Calculated properties

Within r2SCAN, CaYIr₃Zn in R3m is found to have a D_calc of 12.08 g/cm^3, an E_compound − E_competing phases of 49 meV atom⁻¹, a cohesive energy Ec of 5.47 eV atom⁻¹ and a DOS at the Fermi level of 0.60 per eV per atom.
Within r2SCAN, CsSiAsTe in P6₃mc is found to have a D_calc of 4.48 g/cm^3, an E_compound − E_competing phases of 18 meV atom⁻¹ and a cohesive energy Ec of 3.25 eV atom⁻¹.
LiMo₂N₃ in P6₃/mmc was studied in r2SCAN, where its D_calc equals 6.96 g/cm^3, its E_compound − E_competing phases equals 26 meV atom⁻¹, its cohesive energy Ec equals 5.30 eV atom⁻¹ and its DOS at the Fermi level equals 0.21 per eV per atom.
DyScSe₃ in Pnma was studied in r2SCANh, where its D_calc equals 6.12 g/cm^3 and its E_compound − E_competing phases equals 22 meV atom⁻¹.
LuCuZn2Te4 in R3m was studied in r2SCAN+rVV10, where its D_calc equals 6.49 g/cm^3, its E_compound − E_competing phases equals 95 meV atom⁻¹ and its cohesive energy Ec equals 3.43 eV atom⁻¹.
Pr2MgNiO6 in R-3 was studied in r2SCAN, where its D_calc equals 6.82 g/cm^3 and its E_compound − E_competing phases equals -46 meV atom⁻¹.
Within r2SCAN+rVV10, LiAg₃Si₂O₆ in Pc is found to have a D_calc of 5.37 g/cm^3, an E_compound − E_competing phases of 48 meV atom⁻¹ and a cohesive energy Ec of 5.01 eV atom⁻¹.
Within r2SCAN+rVV10, Si7Se2 in I-4m2 is found to have a D_calc of 2.98 g/cm^3, an E_compound − E_competing phases of 64 meV atom⁻¹ and a cohesive energy Ec of 4.45 eV atom⁻¹.
Within PBEsol, ZnIn₂₂SnO₃₂ in P-42m is found to have a D_calc of 6.79 g/cm^3, an E_compound − E_competing phases of 83 meV atom⁻¹ and a DOS at the Fermi level of 0.13 per eV per atom.
Gd₅Sc₃O₁₂ in P1 was studied in r2SCAN, where its D_calc equals 6.51 g/cm^3, its E_compound − E_competing phases equals 21 meV atom⁻¹ and its cohesive energy Ec equals 7.08 eV atom⁻¹.
Within r2SCAN+rVV10, Bi₂As in Imma is found to have a D_calc of 8.62 g/cm^3, an E_compound − E_competing phases of 128 meV atom⁻¹, a cohesive energy Ec of 2.60 eV atom⁻¹ and a DOS at the Fermi level of 0.16 per eV per atom.
Pt₂TiO₆ in Pbcn was studied in r2SCAN+U, where its D_calc equals 9.28 g/cm^3 and its E_compound − E_competing phases equals 33 meV atom⁻¹.
ScAuSi in F-43m was studied in r2SCAN, where its D_calc equals 7.77 g/cm^3, its E_compound − E_competing phases equals 201 meV atom⁻¹ and its cohesive energy Ec equals 4.64 eV atom⁻¹.
Within r2SCAN, Nd₂PdPtO₅ in P4₂/m is found to have a D_calc of 9.12 g/cm^3 and an E_compound − E_competing phases of -7 meV atom⁻¹.
Cs₇LiPb₈ in Pa-3 was studied in r2SCAN+rVV10, where its D_calc equals 5.66 g/cm^3, its E_compound − E_competing phases equals 11 meV atom⁻¹ and its cohesive energy Ec equals 2.39 eV atom⁻¹.
Sc₇Se₈ in Fm-3m was studied in r2SCAN, where its D_calc equals 4.89 g/cm^3, its E_compound − E_competing phases equals 6 meV atom⁻¹, its cohesive energy Ec equals 5.13 eV atom⁻¹ and its DOS at the Fermi level equals 0.48 per eV per atom.
Within r2SCAN, LiScRhH₆ in F-43m is found to have a D_calc of 3.75 g/cm^3, an E_compound − E_competing phases of 20 meV atom⁻¹, a cohesive energy Ec of 3.26 eV atom⁻¹ and a DOS at the Fermi level of 0.18 per eV per atom.
Ni2BeSi in Fm-3m was studied in PBEsol, where its D_calc equals 6.57 g/cm^3, its E_compound − E_competing phases equals -29 meV atom⁻¹ and its DOS at the Fermi level equals 0.41 per eV per atom.
PaGe2 in Cmmm was studied in r2SCAN, where its D_calc equals 9.83 g/cm^3, its E_compound − E_competing phases equals -38 meV atom⁻¹, its cohesive energy Ec equals 5.16 eV atom⁻¹ and its DOS at the Fermi level equals 0.99 per eV per atom.
(NO)(PF₆) in P2₁2₁2₁ was studied in r2SCAN+rVV10, where its D_calc equals 2.77 g/cm^3, its E_compound − E_competing phases equals 6 meV atom⁻¹ and its cohesive energy Ec equals 3.97 eV atom⁻¹.
RbBaSnNbO₆ in P6₃mc was studied in r2SCAN, where its D_calc equals 5.86 g/cm^3, its E_compound − E_competing phases equals 84 meV atom⁻¹ and its cohesive energy Ec equals 5.48 eV atom⁻¹.
Cs4KSiBiAs2 in P21/m was studied in r2SCAN, where its D_calc equals 4.21 g/cm^3, its E_compound − E_competing phases equals 27 meV atom⁻¹ and its cohesive energy Ec equals 2.35 eV atom⁻¹.
Within r2SCAN, Ca2Mg6SnP6 in R-3 is found to have a D_calc of 2.71 g/cm^3, an E_compound − E_competing phases of 51 meV atom⁻¹ and a cohesive energy Ec of 3.44 eV atom⁻¹.
wurtzite SiC was studied in r2SCAN, where its D_calc equals 3.22 g/cm^3, its E_compound − E_competing phases equals -295 meV atom⁻¹ and its cohesive energy Ec equals 6.44 eV atom⁻¹. Experimentally, it has a density of 3.2 g/cm³ (2H wurtzite, single crystal, X-ray density, X-ray diffraction). Experimentally, SiC (β, F-43m) has a cohesive energy of 1227 kJ/mol (0 K, from formation enthalpies).